Crystal & Symmetry & Case & Functional & Result & experimental value \\
\hline
Ru$_{2}$NiTe$_{6}$ & #147 & - & DFT-r2SCAN & maximum local magnetic moment 0.98 μ_B; magnetic polarization J 0.00 T; absolute value of the spin polarization at E$_{F}$ 4 % & - \\
As$_{2}$S$_{3}$ & #185 & - & DFT-HSE06 & calculated energy band gap 2.33 eV & As2S3 (monoclinic, P21/c): band gap 2.6 eV \\
GaAl3N4 & P-43m & temperature: 300, grain: 20 & Boltzmann equation in PET-MAD, on a structure that the potential relaxed and DFT didn't & mean phonon thermal conductivity κ$_{ph}$ at 300 K and 20 nm grain size from the Boltzmann transport equation with a machine-learned interatomic potential 17.71 W/(m K) & - \\
Ta2W3Ge2Si8 & C2 & (001) surface & r2SCAN+rVV10 & work function 4.21 eV & - \\
TaC & P63/mmc & (10-18) surface & DFT-r2SCAN & E$_{surf}$ 2.65 J m-2 & TaC (phase not stated): mean surface energy 1.29 J/m² (1373 K) \\
In2Sb2B3N3Te6 & P3 & - & rev-vdW-DF2 & volume 24.4 A^3/atom & - \\
Ti$_{4}$SiC$_{3}$ MAX phase & - & - & DFT-PBEsol & magnetic moment 0.00 μ_B/atom & - \\
MgMnB4 & Pbam & (211) surface & DFT-r2SCAN & E$_{surf}$ 2.14 J m-2 & - \\